Q: What does HSE06 ΔSCF on r2SCAN geometries give for a Zn atom (neighbours O at 1.92, 1.96 and 1.97 Å; H at 1.78 Å; nearest metal Ga at 2.97 Å; 1.78 Å from the defect) at an O vacancy holding one H (charge +1; as H on metal; the missing O was bonded to 2 In and 2 Zn; nearest metals Zn at 2.0 Å, Zn at 2.0 Å, In at 2.1 Å, Zn at 3.2 Å and Ga at 3.3 Å) in amorphous InGaZnO4 generated with a cooling rate of 270 K/ps (remark: not checked against measurements; a learned potential made the glass; includes a lasting rearrangement of the glass; without the cell's charged background, about 0.2 eV higher per unit of positive charge)?
A: The zinc 2p core-level binding energy minus its mean value in the film without defects is -0.08 eV.